Task: estimate the RPBE//rev-vdW-DF2 result for CH2CHCHCH2O(a) → CH2CHCCH2O(a) + H(a) on the Ru(10-11) facet.
Answer: Ea from the adsorbed reactant 0.20 eV